Q: What does vdW-DF-C09 give for an ilmenite-type zinc metastannate(10-11) slab (space group R-3) (8.7 Å thick)?
A: The electron affinity (EA) is 5.34 eV.